Simulation summary

compound  space group  case  method  remark  result
AlH₃(a) → AlH₂(a) + H(a) on the Al-terminated (110) face of Al₃Ta  -  -  RPBE//rev-vdW-DF2  the top lies below the separated reactants or products  E_TS − E_IS, with the adsorbed reactant as initial state 0.55 eV; E_TS relative to the gas-phase reactant -1.23 eV
aqueous reaction Si(CH3)2(OCH2CH3)(CH2OC(O)(C(CH3)(=CH2))) + H2O → Si(OH)(CH3)2(CH2OC(O)(C(CH3)(=CH2))) + CH3CH2OH  -  un-ionized molecules at 1 M in pure water, without explicit solvation  ωB97M-V/SMD//B3LYP-D4  checked against only a few measurements  Gibbs free energy of reaction at 25 °C -10.7 kJ/mol; electronic reaction energy ΔE 1.1 kJ/mol
gaseous CoCl2(OMe2)  -  name: dichloro(dimethyl ether)cobalt  ωB97X-D3(BJ)  -  charge on the Co atom from Hirshfeld population analysis (HPA) 0.40 e; Hirshfeld (stockholder) charge of each Cl atom -0.30 e; Hirshfeld charge on the dimethyl ether ligand 0.20 e; Co Hirshfeld spin population 2.72; integrated spin density on each Cl atom (Hirshfeld partitioning) 0.12; Hirshfeld spin population on the dimethyl ether ligand 0.06
Ag  Fm-3m  free-standing [110] NW (diameter 1.51 nm), periodic cell containing 30 atoms  RPBE on rescaled r2SCAN geometries  not checked against measurements  excess energy with respect to bulk at 0 K 0.188 eV/atom; effective surface energy γ_eff at 0 K (excess energy per nominal area) 0.62 J/m2